DFT results

amorphous SiO2 surface with an OH density of 4.1 nm⁻², reaction Ru(chd)(CO)3 → Ru(chd)(CO)2* + CO (Ru(chd)(CO)3 = tricarbonyl(1,3-cyclohexadiene)ruthenium) at a full inhibitor layer of trimethoxy(propyl)silane (bound by Si(nPr)(OMe)3 + H* → SiC5H13O2* + CH4O; 2.8 per nm²), less one molecule per cell,, 1.45 nm² cell, gas at 10 Pa by transition-state theory on ωB97M-V//r²SCAN+rVV10 (remark: not checked against measurements; an unconfirmed saddle; one patch of a glass that a learned potential made; the separated products may be too high; the slab has a lower form; with estimated vibrations) -> base-10 logarithm of the per-site net rate in s⁻¹ at 150 °C, assuming no competing reactions -10.5, base-10 logarithm of the per-site net rate in s⁻¹ at 250 °C, assuming no competing reactions -8.8, base-10 logarithm of the per-site net rate in s⁻¹ at 350 °C, assuming no competing reactions -7.6
amorphous Ta2O5 surface with an OH density of 4.7 nm⁻², reaction C4H12NSi* + H2O → C4H13NOSi + H* at a full inhibitor layer of bis(dimethylamino)dimethylsilane (bound by SiMe2(NMe2)2 + H* → SiC4H12N* + C2H7N; 3.1 per nm²), 1.27 nm² cell by r²SCAN+rVV10 (remark: one patch of a glass that a learned potential made; the slab has a lower form) -> dTS(Si–O) of the bond formed in the reaction 1.83 angstrom, dTS(H–O) of the bond formed in the reaction 1.87 angstrom, O–H separation at the saddle point for the bond that breaks 0.98 angstrom, Si–O separation at the saddle point for the bond that breaks 2.21 angstrom, minimum possible magnitude of the transition state's imaginary frequency 96 cm⁻¹
low-density a-InGaZnO4 model with ρ = 5.53 g·cm⁻³, O atom (bonded to 5 Zn; 3.41 Å from the defect) at interstitial H (charge +1; as a hydroxyl; nearest metals Zn at 2.5 Å, In at 2.6 Å, Zn at 2.6 Å, Ga at 2.7 Å and Zn at 2.9 Å) by r2SCAN (remark: not checked against measurements; a learned potential made the glass; the structure isn't a minimum in HSE06; includes a lasting rearrangement of the glass; without the cell's charged background, about 0.2 eV higher per unit of positive charge; with the core hole its sign may differ) -> initial-state O 1s core-level shift (CLS) from the mean O binding energy in the defect-free film 0.47 eV, initial-state oxygen 1s core-electron binding energy minus that of the same atom without the defect 0.08 eV
decomposition of CH2OH* to HCHO* and H* on the Sc/Si-terminated (010) surface of ScSi indexed with c < a < b by harmonic transition-state theory on optB88-vdW//rev-vdW-DF2 (remark: the same calculation in rev-vdW-DF2 missed its lab check on barriers) -> log10 k_fwd (s⁻¹) at 200 °C 6.4, log10 k_fwd (s⁻¹) at 300 °C 7.5, log10 k_fwd (s⁻¹) at 400 °C 8.2, log10 of the reverse reaction rate per site in s⁻¹ at unit coverages and 300 °C -0.5